Pd2S3 (R-3m) by rVV10 => elastic modulus C33 88.66 GPa, elastic modulus C44 35.88 GPa, VRH Poisson's ratio 0.319
rhombohedral Pb₅Pt₂ (R3̄m), fixed Pt₂Sn₅ cell by DFT (PBEsol) => elastic modulus C33 166.0 GPa, elastic modulus C44 37.58 GPa, VRH Poisson's ratio 0.403, longitudinal sound speed in the polycrystalline material 3.362 km/s, isotropic aggregate V_S 1.356 km/s, Debye temperature from elastic wave velocities 159.8 K
rhombohedral Zr₅Si₂C₃ (R3̄m) by r2SCAN meta-GGA => elastic modulus C33 298.9 GPa, elastic modulus C44 127.6 GPa, VRH Poisson's ratio 0.227, longitudinal sound speed in the polycrystalline material 7.375 km/s, isotropic aggregate V_S 4.381 km/s, Debye temperature from elastic wave velocities 577.7 K
tetragonal PbPd₅Ge (P4/mmm) by DFT (PBEsol) => elastic modulus C33 234.1 GPa, elastic modulus C44 65.45 GPa, VRH Poisson's ratio 0.338, longitudinal sound speed in the polycrystalline material 4.514 km/s, isotropic aggregate V_S 2.234 km/s, Debye temperature from elastic wave velocities 294.9 K